Simulation summary

Y2Si(PO4)2(P2O7) (P21212)
functional: DFT-r2SCAN
electron DOS effective mass: 0.56 m0
effective density of states in the conduction band at 300 K: 1e+19 per cm³
energy distance from the lowest conduction band to the next: 0.42 eV
hole effective mass: 4.0 m0
hole density-of-states effective mass: 5.6 m0
300 K effective density of valence-band states NV: 3.4e+20 per cm³

YVCo2Sb2 (Pmn21)
functional: DFT-r2SCAN
electron DOS effective mass: 3.9 m0
effective density of states in the conduction band at 300 K: 1.9e+20 per cm³
energy distance from the lowest conduction band to the next: 0.00 eV
hole effective mass: 2.6 m0
hole density-of-states effective mass: 5.2 m0
300 K effective density of valence-band states NV: 3e+20 per cm³

MoCs2O2F4 (Cmc2_1)
functional: DFT-r2SCAN
electron DOS effective mass: 27 m0
effective density of states in the conduction band at 300 K: 3.6e+21 per cm³
energy distance from the lowest conduction band to the next: 0.00 eV
hole effective mass: 21 m0
hole density-of-states effective mass: 21 m0
300 K effective density of valence-band states NV: 2.4e+21 per cm³

NiHg2Rb3F9 (P-3m1)
functional: r2SCAN+U
electron DOS effective mass: 0.46 m0
effective density of states in the conduction band at 300 K: 7.8e+18 per cm³
energy distance to the next-lowest conduction band with the same spin orientation: 1.40 eV
hole effective mass: 0.95 m0
hole density-of-states effective mass: 2.1 m0
300 K effective density of valence-band states NV: 7.7e+19 per cm³

C3H7N3O4S (P21/c)
functional: r2SCAN+rVV10
electron DOS effective mass: 3.7 m0
effective density of states in the conduction band at 300 K: 1.8e+20 per cm³
energy distance from the lowest conduction band to the next: 0.00 eV
hole effective mass: 8.8 m0
hole density-of-states effective mass: 9.5 m0
300 K effective density of valence-band states NV: 7.4e+20 per cm³

Ca2InAlS5 (Cmc21)
functional: DFT-r2SCAN
electron DOS effective mass: 1.6 m0
effective density of states in the conduction band at 300 K: 5.2e+19 per cm³
energy distance from the lowest conduction band to the next: 0.19 eV
hole effective mass: 1.7 m0
hole density-of-states effective mass: 3.6 m0
300 K effective density of valence-band states NV: 1.7e+20 per cm³

CdRb4Br6 (R-3c)
functional: r2SCAN+rVV10
electron DOS effective mass: 0.45 m0
effective density of states in the conduction band at 300 K: 7.5e+18 per cm³
energy distance from the lowest conduction band to the next: 0.66 eV
hole effective mass: 7.3 m0
hole density-of-states effective mass: 13 m0
300 K effective density of valence-band states NV: 1.2e+21 per cm³

GaSbO4 (I4_1md)
functional: DFT-r2SCAN
electron DOS effective mass: 0.26 m0
effective density of states in the conduction band at 300 K: 3.2e+18 per cm³
energy distance from the lowest conduction band to the next: 3.22 eV
hole effective mass: 1.6 m0
hole density-of-states effective mass: 1.5 m0
300 K effective density of valence-band states NV: 4.7e+19 per cm³

FrCoTiOF5 (Imma)
functional: r2SCAN+U
electron DOS effective mass: 7.9 m0
effective density of states in the conduction band at 300 K: 5.6e+20 per cm³
energy distance to the next-lowest conduction band with the same spin orientation: 0.00 eV
hole effective mass: 36 m0
hole density-of-states effective mass: 23 m0
300 K effective density of valence-band states NV: 2.7e+21 per cm³

C21H21ClSn (R3)
functional: r2SCAN+rVV10
electron DOS effective mass: 6.6 m0
effective density of states in the conduction band at 300 K: 4.3e+20 per cm³
energy distance from the lowest conduction band to the next: 0.24 eV
hole effective mass: 5.2 m0
hole density-of-states effective mass: 7.8 m0
300 K effective density of valence-band states NV: 5.4e+20 per cm³

zeolite Li-ABW (LiAlSiO4·H2O)
functional: DFT-r2SCAN
electron DOS effective mass: 0.52 m0
effective density of states in the conduction band at 300 K: 9.3e+18 per cm³
energy distance from the lowest conduction band to the next: 1.29 eV
hole effective mass: 7.6 m0
hole density-of-states effective mass: 11 m0
300 K effective density of valence-band states NV: 8.8e+20 per cm³

RuNi2Li3O6 (C2/m)
functional: r2SCAN+U
electron DOS effective mass: 5.9 m0
effective density of states in the conduction band at 300 K: 3.6e+20 per cm³
energy distance to the next-lowest conduction band with the same spin orientation: 0.41 eV
hole effective mass: 2.2 m0
hole density-of-states effective mass: 5.2 m0
300 K effective density of valence-band states NV: 3e+20 per cm³